crystal  symmetry  case  method  elastic constant C44 [GPa]  Poisson's ratio (Hill average)  longitudinal speed of sound in a polycrystal [km/s]  transverse speed of sound in a polycrystal [km/s]  elastic Debye temperature [K]
Cu7Ag2  P-31m  -  EAM (force field)  19.10  0.423  3.840  1.405  200.2
In5AlP4Sb2  P3m1  on the lattice of In5AlAs4Sb2  DFT-PBEsol  23.56  0.237  4.088  2.401  257.0
ZnSiCl6  R-3  -  PET-MAD-S 1.6 (machine-learned potential)  24.15  0.247  4.918  2.849  344.7
Nb4RuAlC2  P-6m2  -  PET-OMat-S (machine-learned potential)  82.01  0.290  6.547  3.561  485.3